DFT results

formula; space group; theory; calculated minimum direct energy gap [eV]
tetragonal Sr8P5I; I-4, tetragonal; HSE06; 2.39
monoclinic In3AsP2; Cc, monoclinic; HSE06; 1.00